Simulation summary

Crystal, System, Theory, Si-Br separation at the saddle point (bond formed in the reaction) [angstrom], C-H separation at the saddle point (bond formed in the reaction) [angstrom], "r(Br-H) at the TS, bond broken [angstrom]", "r(Si-C) at the TS, bond broken [angstrom]", Lower bound on the imaginary frequency of the first-order saddle point [1/cm]
trimethylsilylated α-cristobalite SiO₂(101) with 2.4 OSiMe3 and 2.4 OH per nm², "etch step (*O)Si(CH3)3 + HBr(g) → (*O)SiBr(CH3)2 + CH4(g) (HBr replacing CH3), 1.63 nm² cell", r²SCAN+rVV10, 2.95, 1.19, 2.06, 2.20, 142